CrSBr, sheet, +1.2% uniaxial strain in its plane, at right angles to a shortest lattice vector | r2SCAN meta-GGA | maximum spin magnetic moment on a single atom 3.067 μB | strain energy 1.297 meV per atom | 2D uniaxial stress σ (positive in tension) 1.273 N/m
barium molybdenum sulfide (BaMoS$_4$) (#88), -1% uniaxial strain along [001] | DFT (PBEsol) | hole eff. mass (directional harmonic avg.) 1.073 m₀ | strain energy 0.320 meV per atom | uniaxial stress (+ tensile, − compressive) -0.327 GPa
alpha-cristobalite silicon(IV) oxide (#92), +2.4% biaxial strain in the (001) plane | Vashishta (force field) | strain energy 3.290 meV per atom | average of the two in-plane principal stresses (tension taken as positive) 1.544 GPa
CdGe$_2$Cl$_6$ (#164) | DFT-LDA (remark: doubtful) | hole eff. mass (directional harmonic avg.) 2.212 m₀